Simulation summary

hcp Ru Σ7 (21-30)[0001] symmetrical tilt grain boundary with Mn impurity, solute coverage of one atom per 0.61 nm² by GGA-PBEsol (remark: only its sign in r2SCAN was checked against measurements; the host has moments that may be an artifact) => Rice-Wang change in work of separation per solute atom, solute at its most stable site on either fracture surface (negative if embrittling) -0.55 eV
W (110), bare, reaction Ru(tmm)(CO)3 → C7H5O3Ru* + H* (by C-H scission; Ru(tmm)(CO)3 = tricarbonyl(trimethylenemethane)ruthenium) at a full inhibitor layer of 3-hexyne (bound by hexyne → C6H9* + ½ H2; 3.4 per nm²), 1.48 nm² of surface per supercell by r2SCAN+rVV10 => Bader partial charge on the reacting C atom in the transition-state structure -0.55 e, Bader partial charge on the reacting H atom in the transition-state structure -0.14 e
Sb adatom on a free-standing 1T-HfS2 monolayer containing a single top-layer S vacancy by HSE06+rVV10 on r2SCAN+rVV10 geometries (remark: the same calculation in r2SCAN+rVV10 missed its lab check; may not be converged) => adsorption energy at the most stable site, relative to the isolated atom (positive = bound) 3.64 eV, penetration transition-state energy vs. free atom 1.11 eV, energy of the most strongly bound site measured from the adatom state on the pristine sheet -3.05 eV, energy relative to an adatom on the pristine sheet at the transition state for passing through 1.70 eV
metallic rhodium (Rh) (Fm-3m), (335) facet, unreconstructed (111) vicinal by GGA-PBEsol (remark: not checked against measurements) => work function Φ 5.05 eV; vs measured: Rh (fcc, Fm-3m): work function 4.8 eV (photoelectric)
GeF3-OSiH3 + H3O⁺ acid hydrolysis reaction (aqueous, Ge-O cleavage, SiGe oxide cluster model), 3 further explicit waters, etchant at 1 mol/L by PBE0-D3(BJ)/SMD//B3LYP-D4 (remark: this method missed its lab check) => ΔG(separated reactants → reactant complex) at 25 °C 40.8 kJ mol⁻¹, ΔG(separated reactants → product complex) at 25 °C 4.9 kJ mol⁻¹
corundum (aluminium oxide), Hf_Al–Vac_Al center, minimum-energy geometry along the jump path by r²SCAN (remark: not checked against measurements) => lowest of the three principal elastic dipole components, charge -2, Fermi level pinned to the VBM (positive = lattice dilation) 15.9 eV, middle eigenvalue of the elastic dipole tensor, charge state -2, EF at the valence band maximum (positive for lattice expansion) 19.7 eV, elastic dipole tensor, max. principal value (q = -2, EF at VBM, > 0 for expansion) 30.3 eV
β-Si3N4(0001) substrate with 6.0 OH sites/nm² and 6.0 NH sites/nm², ordered monolayer of the silanetriol C8H20O3Si (O-H* + R-Si(OH)3 → O-Si(OH)2R* + H2O, R = octyl), 1-molecule cell, 2 molecules/nm² by rev-vdW-DF2 (remark: this kind of calculation missed its lab check; such tilts were far too large; the silanes aren't cross-linked) => tilt angle of the tails relative to the surface normal 71 degrees
Hg + Tl system (two neutral atoms in free space), lowest state identified, spin-unrestricted SCF by scalar-relativistic Hartree-Fock (remark: unlike r2SCAN's) => excess of α over β electrons at an interatomic distance of 1.6 Å 3
amorphous SiO2 with 4.1 OH per 100 Å² of surface, H2O adsorbed on a full inhibitor layer of 1,2,4-triazole (bound by triazole + OH* → C2H2N3* + H2O; 3.4 per nm²), cell footprint 1.45 nm², gas pressure set to 10 Pa by transition-state theory on r2SCAN+rVV10 (remark: this method missed its lab check on layers' densities and losses; one patch of a glass that a learned potential made; the slab has a lower form) => log10(equilibrium coverage) of the molecularly adsorbed species at 250 °C, as a fraction of sites and with reactions neglected -6.6
surface reaction Ti(CH3CH(CH2)CH3)Br3(ads) + H(ads) → TiBr3(ads) + CH3CH(CH3)CH3(ads) on aluminum-terminated Al3Ti(110) by rev-vdW-DF2 (remark: this method puts whole depositions too far uphill; the program warned about an electronic state) => ΔE of reaction with adsorbates at infinite separation -0.42 eV
amorphous InGaZnO4 quenched at 270 K/ps, In atom (bonded to 5 O at 2.05 to 2.41 Å), sample 8, generated by quenching, no defect introduced by LAK on r2SCAN geometries (remark: such values missed their lab check, which had only other elements; a learned potential made the glass) => ¹¹⁵In nuclear quadrupole coupling constant (C_Q) -229 MHz
O3 on O-precovered Ir(111) (9.7 O/nm²), slab area 1.03 × 10⁻¹⁴ cm² per cell by rev-vdW-DF2 (remark: the layer rearranges into a higher form than its reference, and a lower one may exist; it may split as it lands; the search may have missed a lower arrangement of the layer) => Bader net charge Q_ads -0.71 e, ΔWF on adsorption 0.31 eV, highest harmonic vibrational frequency of the adsorbate 778 cm⁻¹
Σ41 (443)[1-10] symmetric tilt grain boundary in fcc Al by r²SCAN (remark: this method missed its lab check) => excess energy of the grain boundary per unit area 0.496 J/m², ΔV/A 0.28 Å
Rb + Ag system (two neutral atoms in free space), lowest-energy electronic solution found, vs. two non-interacting atoms by scalar-relativistic Hartree-Fock (remark: not checked against measurements) => pair interaction energy at an interatomic distance of 0.3 Å 10418.3 eV, pair interaction energy at an interatomic distance of 0.35 Å 7079.6 eV, pair interaction energy at an interatomic distance of 0.4 Å 5029.3 eV, pair interaction energy at an interatomic distance of 0.45 Å 3534.5 eV, pair interaction energy at an interatomic distance of 0.5 Å 2550.4 eV, pair interaction energy at an interatomic distance of 0.6 Å 1443.9 eV
the gas-phase dissociative electron attachment e⁻ + BF3(NHMe2) → BF2(NHMe2)⁻ (as loosely held pieces) + F by ωB97M-V//ωB97X-D3(BJ) (remark: not checked against measurements) => thermochemical threshold Eth(0 K) 6.86 eV
wurtzite GaN with 16.7% Lu on the cation sublattice, ε = +2% (biaxial), (0001) film, Ga40Lu8N48 SQS supercell, collective wurtzite-to-wurtzite inversion via the layered-hexagonal geometry by r2SCAN+rVV10 => mean distance moved by the anions relative to the cations 1.149 Å, effective anion charge averaged over the switching path -3.07 e
iPrOH adsorbed on bare CoSi2(111), ending in a Si-Co-Si trilayer, coverage 0.91 per nm², intact by r2SCAN+rVV10 (remark: not checked against measurements) => binding energy to the surface (negative if bound) -0.98 eV
amorphous HfO2 with 6.7 OH per 100 Å² of surface, reaction O-H* + HfCp(NMe2)3 → O-Hf(C5H5)(NMe2)2* + HNMe2 (HfCp(NMe2)3 = (cyclopentadienyl)tris(dimethylamido)hafnium) at a full inhibitor layer of 1,3-dimethylimidazol-2-ylidene (bound by IMe + H* → C5H9N2*; 0.8 per nm²), 1.19 nm² of surface per supercell by rev-vdW-DF2//r2SCAN+rVV10 (remark: not checked against measurements; one patch of a glass that a learned potential made) => energy of the adsorbed products relative to the separated reactants -2.11 eV, reaction energy from the separated reactants to the separated products -1.50 eV
gaseous OF⁻, singlet, anion of: oxygen monofluoride by ωB97X-D3(BJ) => zero-point energy EZP 0.052 eV, harmonic vibrational frequency 845 cm⁻¹
gas-phase dissociative ionization e⁻ + SnH3Me → SnH2Me⁺ + H + 2 e⁻ by CCSD(T)//ωB97X-D3(BJ) (remark: not checked against measurements) => thermochemical threshold Eth(0 K) 10.37 eV
a CuInP2S6-type monolayer of CuInP2S6, at -1% biaxial strain, relaxed from a polar start, dipole pointing up by LDA (remark: not checked against measurements) => theoretical E_gap 1.79 eV
the reaction Al(CH3)2* + MoOCl4* → Al(CH3)2Cl* + MoOCl3* on Mo(110) by harmonic transition-state theory on r2SCAN+rVV10//rev-vdW-DF2 (remark: the same calculation in rev-vdW-DF2 missed its lab check on barriers; the path may rise further; only an estimate, as no saddle converged; further bonds break past the saddle) => lg(kf/s⁻¹) at 200 °C, site-normalised, unit coverages 6.8, lg(kf/s⁻¹) at 300 °C, site-normalised, unit coverages 7.8, lg(kf/s⁻¹) at 400 °C, site-normalised, unit coverages 8.4, log10 of the reverse rate constant in s⁻¹ at 300 °C, per site at unit coverages 2.7
a free-standing (111) film of 8 cation layers cut from polar orthorhombic (Pca21) Hf0.5Zr0.5O2, polar axis c, Hf and Zr in alternate planes, with 1 × (OH⁻ added on the positive face and H⁺ added on the negative face) per 45 Å² cell by r2SCAN+rVV10 (remark: not checked against measurements) => E_surf (mean of both faces, relative to the crystal and free H2O at 0 K) 1.23 J/m², E_rel w.r.t. monoclinic P21/c bulk and H2O(g) at 0 K 256.0 meV per cation, total energy of the corresponding bulk phase relative to the bulk m-phase (P21/c) 38.7 meV per cation, ΔE per surface charge pair added by H2O uptake, vs. the bare slab (negative if favorable) -2.999 eV
Si(100)-(2×1), with one H on each dimer atom, etch step (*O)(*Si)(*SiH)SiH + H2O2(g) → (*O)(*Si)SiH(OH) + *SiH(OH) (H2O2 breaking the Si-Si dimer bond; O inserted in one of its back bonds), 1.18 nm² cell by r2SCAN+rVV10 => ΔZPE of reaction (separated reactants → product) 0.07 eV
gaseous SiH2Br2 by PBE0-D3(BJ) => electric dipole moment 1.04 D, HOMO energy -8.60 eV, theoretical frontier orbital energy gap 7.78 eV, zero-point energy 50.9 kJ mol⁻¹, standard-state entropy at 298 K 310 J/(mol K)
CH3Cl on the Si/Ti-terminated C54 TiSi2(131) surface (a < b < c setting) by optB88-vdW//rev-vdW-DF2 (remark: the same calculation in rev-vdW-DF2 missed its lab check on binding energies) => adsorption free energy in the harmonic approximation at 200 °C and 10 Pa 0.13 eV, adsorption free energy in the harmonic approximation at 300 °C and 10 Pa 0.35 eV, adsorption free energy in the harmonic approximation at 400 °C and 10 Pa 0.57 eV
bare Mo(110) versus β-Si3N4(0001) with 6.0 OH and 6.0 NH per nm², initial uptake of MoCl5 after the inhibitor acetylacetone (enol) (100 Pa; a layer with a one-molecule gap in each cell wherever it stays), at 10 Pa precursor by transition-state theory on r2SCAN+rVV10 (no better than guessing on published processes) (remark: this method missed its lab check on sticking probabilities; first steps on ideal surfaces, not a film's selectivity; the slab has a lower form; this approach missed its lab check on selectivity; uptake on Mo(110) may be too high; uptake on hydroxylated Si3N4 may be too high) => log₁₀ of the uptake-rate ratio of Mo(110) to hydroxylated Si3N4 at 400 °C 4.8, log₁₀ of the uptake-rate ratio of Mo(110) to hydroxylated Si3N4 at 550 °C 4.7
gaseous AlH(OH)⁺, singlet, cation of: hydrido(hydroxo)aluminium by ωB97X-D3(BJ) => Hirshfeld charge of the aluminum atom 1.11 e, Hirshfeld atomic charge of the terminal H on the Al centre -0.01 e, q_Hirshfeld(OH) -0.10 e
gallium(III) nitride (GaN), Sn_Ga–F_i center, charge 0, atom: Sn with 1 F at 2.04 Å and 4 N at 2.06 to 2.10 Å, part of the defect by HSE06 ΔSCF on r2SCAN geometries (remark: such values missed their lab check, which had only other elements) => ΔEB(Sn 3d) relative to Sn_Ga (q = +1) -0.62 eV
GaLuPd (Pnma), at the r2SCAN equilibrium geometry, lattice constants ordered b < a < c by GGA-PBEsol => G/A (ballistic) across (111) 0.581 ×10¹⁵ S/m²
acid-mediated hydrolysis of the silicon–fluorine bond by aqueous H3O⁺ on a halogen-etched silicon surface modeled as a Si(SiH3)3–F cluster, no further explicit waters, etchant at 1 mol/L, direct path with no adduct by LC-ωPBE-D3(BJ)/SMD//B3LYP-D4 (remark: this method missed its lab check; the change with temperature is unreliable; with so few waters the separated reactants lie too high, so the etchant seems too reactive) => per-bond log10 TST rate (rate in s⁻¹) for 1 M etchant at T = 80 °C -15.9, per-bond log10 TST rate (rate in s⁻¹) for 1 M etchant at T = 160 °C -11.6
reaction Ru(CH3C(O)CC(CH3)O)(acac)* → Ru(acac)* + CH3C(O)CC(CH3)O* on Ru/Si-terminated CsCl-type RuSi(110), acac: acetylacetonate by optB88-vdW//rev-vdW-DF2 (remark: this method puts whole depositions too far uphill) => ΔE of reaction with adsorbates at infinite separation -0.08 eV